DFT results

rev-vdW-DF2 run on CH3N(C)CH2 adsorbed on Ru(0001) finished: adsorbate net charge from Bader charge analysis = -0.58 e, ΔWF on adsorption, 1.02 nm² per adsorbate = -0.79 eV, maximum harmonic vibrational wavenumber of the adsorbate = 3043 cm^-1
rev-vdW-DF2 run on Al(CH3CH(CH2)CH3)(CH2CHCH2) adsorbed on Al/Co-terminated CoAl(110) finished: adsorbate net charge from Bader charge analysis = 0.33 e, ΔWF on adsorption, 0.91 nm² per adsorbate = -0.73 eV, maximum harmonic vibrational wavenumber of the adsorbate = 3047 cm^-1
rev-vdW-DF2 run on SiBrN(CH3)2 adsorbed on Si-terminated tetragonal MoSi2(112) finished: adsorbate net charge from Bader charge analysis = -0.36 e, ΔWF on adsorption, 1.24 nm² per adsorbate = -0.62 eV, maximum harmonic vibrational wavenumber of the adsorbate = 3030 cm^-1
r2SCAN+rVV10 run on SiH2I2 adsorbed on bare monoclinic ZrO2(-111), coverage 0.75 per nm², intact (remark: partly dissociated, with a bond stretched by over 18%; at best metastable, as a reacted form is lower in r2SCAN+rVV10) finished: Q_Bader(adsorbate), net = 0.20 e, vacuum level shift ΔE_vac due to adsorption = 0.25 eV
r2SCAN+rVV10 run on adsorbed TaCl5 on amorphous SiO2 at an OH coverage of 4.1 groups per nm², coverage 0.69 per nm², intact (remark: one small patch, and a learned potential made the glass; the surface is metastable, as it has a lower form) finished: Q_Bader(adsorbate), net = -0.06 e, vacuum level shift ΔE_vac due to adsorption = 0.42 eV
r2SCAN+rVV10 run on adsorbed SOCl2 on an unsupported MoS2 monolayer, coverage 0.72 per nm², intact finished: Q_Bader(adsorbate), net = -0.03 e, vacuum level shift ΔE_vac due to adsorption = 0.34 eV
r2SCAN+rVV10 run on C2H4 adsorption on fluorinated rutile-phase TiO2(110) (5.2 F_t and 5.2 F_br per nm²), coverage 0.87 per nm², intact (remark: the surface is metastable, as it has a lower form) finished: Q_Bader(adsorbate), net = 0.04 e, vacuum level shift ΔE_vac due to adsorption = -0.06 eV
r2SCAN+rVV10 run on SO2/C54-TiSi2(001), clean surface, coverage 0.64 per nm², intact (remark: the thin slab distorts; the surface is metastable, as it has a lower form; at best metastable, as a reacted form is lower in r2SCAN+rVV10) finished: Q_Bader(adsorbate), net = -1.51 e, Φ(with adsorbate) − Φ(without adsorbate) = 0.17 eV
rev-vdW-DF2 run on H adatom on Al-terminated Al3Ti(110) finished: adsorbate net charge from Bader charge analysis = -0.88 e, ΔWF on adsorption, 1.4 nm² per adsorbate = -0.03 eV, maximum harmonic vibrational wavenumber of the adsorbate = 1179 cm^-1
rev-vdW-DF2 run on adsorbed CHNH on Si-terminated Mo3Si(110) finished: adsorbate net charge from Bader charge analysis = -1.39 e, ΔWF on adsorption, 1.35 nm² per adsorbate = -0.36 eV, maximum harmonic vibrational wavenumber of the adsorbate = 3341 cm^-1
rev-vdW-DF2 run on CH2C(O)O adsorbed on Pt(111) finished: adsorbate net charge from Bader charge analysis = -0.56 e, ΔWF on adsorption, 1.29 nm² per adsorbate = -0.09 eV, maximum harmonic vibrational wavenumber of the adsorbate = 3089 cm^-1
r2SCAN+rVV10 run on CH2F2 on clean NiSi(010) (Pnma setting, b the shortest axis), coverage 0.89 per nm², intact (remark: the thin slab distorts; the surface is metastable, as it has a lower form; at best metastable, as a reacted form is lower in r2SCAN+rVV10) finished: Q_Bader(adsorbate), net = -0.05 e, Φ(with adsorbate) − Φ(without adsorbate) = -0.52 eV
rev-vdW-DF2 run on CC(O)O_ads on molybdenum (110) finished: adsorbate net charge from Bader charge analysis = -1.89 e, ΔWF on adsorption, 1.12 nm² per adsorbate = 0.14 eV, maximum harmonic vibrational wavenumber of the adsorbate = 1183 cm^-1
r2SCAN+rVV10 run on SiH2(NEt2)2 adsorbed on bare TiN(100), coverage 0.56 per nm², intact finished: Q_Bader(adsorbate), net = 0.08 e, Φ(with adsorbate) − Φ(without adsorbate) = -0.33 eV
r2SCAN+rVV10 run on Si(OMe)4 adsorbed on bare Cu(111), coverage 1.14 per nm², intact finished: Q_Bader(adsorbate), net = -0.06 e, Φ(with adsorbate) − Φ(without adsorbate) = -1.00 eV
r2SCAN+rVV10 run on TiI4(ads) on clean Co(0001), coverage 1.19 per nm², intact (remark: partly dissociated, with a bond stretched by over 18%) finished: Q_Bader(adsorbate), net = -0.42 e, Φ(with adsorbate) − Φ(without adsorbate) = -0.96 eV, absolute Hirshfeld spin moment of the adsorbate = 0.96 Bohr magnetons
r2SCAN+rVV10 run on Cl2 adsorbed on β-Si3N4(0001) with 6.0 OH and 6.0 NH per nm², coverage 0.67 per nm², intact (remark: the surface is metastable, as it has a lower form) finished: Q_Bader(adsorbate), net = -0.01 e, vacuum level shift ΔE_vac due to adsorption = -0.05 eV
rev-vdW-DF2 run on CHCHCHCCHC_ads on rhodium (111) finished: adsorbate net charge from Bader charge analysis = -0.71 e, ΔWF on adsorption, 1.01 nm² per adsorbate = -0.84 eV, maximum harmonic vibrational wavenumber of the adsorbate = 3041 cm^-1
r2SCAN+rVV10 run on thiophene adsorbed on bare Cu2O(111), coverage 0.81 per nm², intact finished: Q_Bader(adsorbate), net = 0.06 e, vacuum level shift ΔE_vac due to adsorption = -0.63 eV
rev-vdW-DF2 run on CH2CNHC adsorbed on the Co/Si-terminated CoSi(100) surface finished: adsorbate net charge from Bader charge analysis = -1.34 e, ΔWF on adsorption, 1.17 nm² per adsorbate = -0.40 eV, maximum harmonic vibrational wavenumber of the adsorbate = 3364 cm^-1
r2SCAN+rVV10 run on HF adsorbed on bare Al(111), coverage 0.91 per nm², intact (remark: some Bader basins are ill defined) finished: Q_Bader(adsorbate), net = -0.08 e
r2SCAN+rVV10 run on ReF6 adsorbed on hydroxylated α-Al2O3(0001) with 15.3 × 10¹⁴ bridging OH per cm², coverage 0.73 per nm², intact (remark: a bond of the surface opens) finished: Q_Bader(adsorbate), net = -0.57 e, vacuum level shift ΔE_vac due to adsorption = 1.88 eV, absolute Hirshfeld spin moment of the adsorbate = 0.88 Bohr magnetons
rev-vdW-DF2 run on MoH2(cyclo[CCHCHCHCH])Cp adsorbed on Si-terminated Mo5Si3(110) finished: adsorbate net charge from Bader charge analysis = -0.52 e, ΔWF on adsorption, 1.68 nm² per adsorbate = -0.88 eV, maximum harmonic vibrational wavenumber of the adsorbate = 3160 cm^-1
rev-vdW-DF2 run on CH2CCHCH adsorbed on Ir(111) finished: adsorbate net charge from Bader charge analysis = -0.41 e, ΔWF on adsorption, 1.03 nm² per adsorbate = -0.77 eV, maximum harmonic vibrational wavenumber of the adsorbate = 3040 cm^-1